When an O atom (bonded to 3 Hf at 2.06 to 2.22 Å; 2.2 Å from the defect's centre; 2.2 Å into the amorphous HfO2 from the interface) at an O vacancy with added H (charge +1; 1.2 Å into the amorphous HfO2 from the interface) in a stack of amorphous HfO2 on amorphous SiO2 is calculated with PBEsol ΔSCF on HSE06 geometries (remark: atoms' shifts narrowly missed their lab check; one small model of the interface), the core-level O 1s binding-energy shift (relative to the same atom without the defect) is 0.32 eV, the initial-state part of the O 1s shift (relative to the same atom without the defect) is 0.36 eV and the final-state (screening) part of the O 1s shift (relative to the same atom without the defect) is -0.04 eV.
When an O atom (in C3H9O2Si; bonded to C and Si; accepting an H bond from O; one of 2 alike) of the adsorbed product of the step O-H* + SiMe(OMe)3 → O-SiMe(OMe)2* + MeOH on α-cristobalite SiO2(101) with 4.9 single silanols per nm² (coverage 0.61 per nm²) is calculated with HSE06 ΔSCF on r2SCAN+rVV10 geometries (remark: not checked against measurements; the product may have lower forms), the core-level O 1s binding-energy shift (relative to O bonded to C and Si in gaseous SiMe(OMe)3) is 0.59 eV.
We ran HSE06 ΔSCF on an O atom (bonded to 3 Zr at 2.03 to 2.35 Å; 3.6 Å from the defect's centre; 1.7 Å into the amorphous ZrO2 from the interface) at interstitial H (charge -1; 4.0 Å into the amorphous ZrO2 from the interface) in a stack of amorphous ZrO2 film on amorphous Al2O3 (remark: atoms' shifts narrowly missed their lab check; one small model of the interface; includes a wider rearrangement of the stack) and found that its core-level O 1s binding-energy shift (relative to the same atom without the defect) is -0.16 eV.
When an O atom (bonded to 1 H at 1.02 Å and 2 Al at 1.75 to 1.81 Å; bonded to the added H; 3.6 Å into the amorphous Al2O3 from the interface) at interstitial H (charge +1; 4.1 Å into the amorphous Al2O3 from the interface) in a stack of amorphous Al2O3 film on amorphous In3GaZn2O8 is calculated with PBEsol ΔSCF on HSE06 geometries (remark: atoms' shifts narrowly missed their lab check; one small model of the interface; includes a wider rearrangement of the stack), the core-level O 1s binding-energy shift (relative to the mean line inside the amorphous Al2O3 without the defect) is 1.22 eV, the initial-state part of the O 1s shift (relative to the mean line inside the amorphous Al2O3 without the defect) is 0.88 eV and the final-state (screening) part of the O 1s shift (relative to the mean line inside the amorphous Al2O3 without the defect) is 0.34 eV.
When an O atom (bonded to 2 Si at 1.60 to 1.62 Å with an angle of 131°; 2.3 Å from the defect's centre; 3.8 Å into the amorphous SiO2 from the interface) at an O vacancy with added 2 F (charge 0; 5.3 Å into the amorphous SiO2 from the interface) in a stack of model 2 of an amorphous SiO2 film on amorphous InGaZnO4 is calculated with PBEsol ΔSCF on HSE06 geometries (remark: atoms' shifts narrowly missed their lab check; one small model of the interface), the core-level O 1s binding-energy shift (relative to the same atom without the defect) is 0.29 eV, the initial-state part of the O 1s shift (relative to the same atom without the defect) is 0.35 eV and the final-state (screening) part of the O 1s shift (relative to the same atom without the defect) is -0.06 eV.
We ran r2SCAN ΔSCF on an O atom (bonded to 2 Zr at 2.13 to 2.23 Å and 2 Hf at 2.16 to 2.23 Å; 2.8 Å from the defect's centre; 4.1 Å into the orthorhombic Hf0.5Zr0.5O2 from the electrode's outer plane that the polarization points towards) at interstitial F (2.5 Å into the orthorhombic Hf0.5Zr0.5O2 from the electrode's outer plane that the polarization points towards) in a stack of orthorhombic Hf0.5Zr0.5O2 between W(001) electrodes with 6.0 more O per nm² (remark: atoms' shifts narrowly missed their lab check; one small model of the interface; the stack has a lower, rebuilt form; includes a wider rearrangement of the stack; the shift's zero is unsure by a few tenths of an eV) and found that its core-level O 1s binding-energy shift (relative to the mean line 3 to 5.5 Å from the metal in the orthorhombic Hf0.5Zr0.5O2 without the defect) is 0.24 eV.
When a Nb_Hf-F_i pair in monoclinic hafnium oxide (charge 0, atom: O with 1 Nb at 1.95 Å and 2 Hf at 2.11 to 2.15 Å, 1.9 Å from the defect) is calculated with PBEsol ΔSCF on r2SCAN geometries (remark: such values missed their lab check), the core-level O 1s binding-energy shift (relative to the same site in the perfect crystal) is 0.31 eV and the core-level O 1s binding-energy shift (relative to the mean over O's sites in the perfect crystal) is 0.07 eV.
When an O atom (bonded to 2 Si at 1.61 to 1.70 Å with an angle of 160°; 1.7 Å from the defect's centre; at the Si/SiO2 interface at the channel's lower face) at a Si dangling bond (backed by two Si and one O) (charge -1; 0.1 Å into the Si from the Si/SiO2 interface at the channel's lower face) in a stack of ZrO2/SiO2 (IL)/Si(001) is calculated with HSE06 ΔSCF (remark: atoms' shifts narrowly missed their lab check; one small model of the interface), the core-level O 1s binding-energy shift (relative to the mean line inside the amorphous SiO2 on the channel's upper face without the defect) is -2.25 eV.
We ran LAK ΔSCF on r2SCAN geometries on an O atom (of a hydroxyl; neighbours Zn at 1.99 Å (which has 5 O), Zn at 2.03 Å (4 O), Zn at 2.15 Å (5 O); H at 0.967 Å; 0.97 Å from the defect) at interstitial H (charge +1; as a hydroxyl; nearest metals Zn at 2.2 Å, Zn at 2.3 Å, Zn at 2.5 Å, Zn at 2.8 Å and Zn at 2.9 Å) in amorphous In-Zn-O with In:Zn = 1:5 (remark: a learned potential made the glass; without the cell's charged background, about 0.2 eV higher per unit of positive charge) and found that its core-level O 1s binding-energy shift (relative to its element's mean in the defect-free film) is 1.81 eV.
When an O atom (bonded to 1 Si at 1.66 Å and 1 Al at 1.70 Å with an angle of 148°; 3.3 Å from the defect's centre; 1.2 Å into the amorphous Al2SiO5 from the interface at the N face (000-1) of GaN) at an N dangling bond (backed by three Ga) with O in place of the N (charge 0; 1.2 Å into the GaN from the interface at the N face (000-1) of GaN) in a stack of Al2SiO5-covered GaN(0001) is calculated with PBEsol ΔSCF on HSE06 geometries (remark: atoms' shifts narrowly missed their lab check; one small model of the interface), the core-level O 1s binding-energy shift (relative to the mean line inside the amorphous Al2SiO5 without the defect) is -0.88 eV, the initial-state part of the O 1s shift (relative to the mean line inside the amorphous Al2SiO5 without the defect) is -0.48 eV and the final-state (screening) part of the O 1s shift (relative to the mean line inside the amorphous Al2SiO5 without the defect) is -0.40 eV.
When an O atom (neighbours Ga at 1.85 Å (which has 4 O), Ga at 1.91 Å (5 O), In at 2.10 Å (5 O); 3.71 Å from the defect) at an O vacancy holding one H (charge -1; as H on metal; the missing O was bonded to 1 In and 2 Ga; nearest metals Ga at 1.7 Å, In at 1.8 Å, Ga at 2.2 Å, Ga at 3.2 Å and Ga at 3.3 Å) in amorphous In-Ga-O with In:Ga = 1:5 is calculated with r2SCAN ΔSCF (remark: not checked against measurements; a learned potential made the glass; metals trap two of the electrons, and in HSE06 such forms are almost never as stable as charge +1; without the cell's charged background, about 0.2 eV higher per unit of positive charge), the core-level O 1s binding-energy shift (relative to its element's mean in the defect-free film) is -0.20 eV.
We ran HSE06 ΔSCF on r2SCAN geometries on an O atom (of a hydroxyl; neighbours Ga at 2.09 Å (which has 4 O), In at 2.40 Å (6 O), In at 2.40 Å (6 O); H at 0.973 Å; 0.97 Å from the defect) at interstitial H (charge -1; as a hydroxyl; nearest metals Ga at 2.6 Å, In at 2.6 Å, In at 2.6 Å, Ga at 3.1 Å and In at 3.2 Å) in amorphous In-Ga oxide (In:Ga = 1:1) (remark: a learned potential made the glass; it may ionize in a larger cell; metals trap two of the electrons, and in HSE06 such forms are almost never as stable as charge +1; includes a lasting rearrangement of the glass; without the cell's charged background, about 0.2 eV higher per unit of positive charge) and found that its core-level O 1s binding-energy shift (relative to its element's mean in the defect-free film) is 0.64 eV.